DFT results

According to HSE06 on r²SCAN geometries, an O atom (bonded to 2 In, 1 Ga and 1 Zn; 3.85 Å from the defect) at an O vacancy holding one H (charge -1; as H on metal; the missing O was bonded to 2 Ga and 1 Zn; nearest metals Zn at 1.4 Å, Ga at 1.4 Å, Ga at 2.0 Å, Zn at 3.4 Å and Zn at 3.7 Å) in amorphous InGaZnO4 (cooled at 3 K/ps) (remark: such values missed their lab check; a learned potential made the glass; it may ionize in a larger cell; metals trap two of the electrons, and in HSE06 such forms are almost never as stable as charge +1) has a NQCC C_Q for ¹⁷O of 1.93 MHz.